* bcc Mo(100) with 8.2 × 10¹⁴ atoms/cm² of randomly deposited F after a post-deposition anneal, mean of 2 samples, 159 Å² surface cell: r²SCAN (remark: the bare face reconstructs in this cell) mean Mo-F bond length between added atoms and substrate 2.10 Å